* CdZnAg<sub>2</sub>La<sub>2</sub> in P-3m1, #164: r²SCAN+rVV10 enthalpy of formation -0.33 eV/atom
* AlGa<sub>5</sub>N<sub>2</sub>As<sub>4</sub> in Cm, #8: DFT-PBEsol mean atomic volume 18.3 Å3/atom
* La<sub>2</sub>ZnMgGe<sub>2</sub> in Immm, #71, on the lattice of MgZnLa2Sn2: r²SCAN+SOC mean density of states in a window of roughly ±0.2 eV centred on E<sub>F</sub> 0.434 states/eV per atom
* Ti6CrCo5 in Cmmm: DFT (r2SCAN) cell parameter a 4.228 Å, lattice parameter b 12.65 Å, length of lattice vector c 5.965 Å, ρ 6.596 g/cm³, average nearest-neighbor distance ⟨d<sub>NN</sub>⟩ 2.575 Å
* ZrRuCoSi<sub>2</sub> in F222, #22: PET-OMat-S (machine-learned potential) (remark: without LO-TO splitting) maximum zone-center phonon frequency (no LO-TO splitting) 492 1/cm
* orthorhombic Sb<sub>2</sub>S<sub>3</sub>, +0.75% uniaxial strain along [001]: HSE06+D3(BJ) calculated minimum direct band gap 1.990 eV; vs measured: unstrained Sb2S3 (Pnma): smallest direct gap = 1.72 eV (single crystal, optical absorption)
* VOCl2 in C2/m: PBEsol+DMFT calculated energy gap 0.31 eV
* CdAuSn in F-43m: AM05 enthalpy of formation -0.19 eV/atom
* MnCuSrGe<sub>2</sub> in C2, #5: vdW-DF2 (remark: not the ground state) mean density of states in a window of roughly ±0.4 eV centred on E<sub>F</sub> 0.583 states/eV per atom, spin polarization near E<sub>F</sub> -7.07 %, largest local magnetic moment (spin contribution) 2.562 μB
* InTa<sub>8</sub> in I4/mmm, #139: MACE-MPA-0 (machine-learned potential) C44 65.03 GPa, Poisson's ratio (Hill) 0.382, longitudinal sound velocity v<sub>l</sub> (polycrystalline) 4.029 km/s, isotropic aggregate V<sub>S</sub> 1.758 km/s, Debye temperature from elastic wave velocities 223.1 K
* Mo<sub>14</sub>NbTi in Cmmm, #65, -1.5% uniaxial strain along [001]: DFT (r2SCAN) (remark: doubtful) strain energy 3.398 meV atom⁻¹
* V<sub>5</sub>Te<sub>2</sub> in I4/mmm, #139: rVV10 bulk modulus B 72 GPa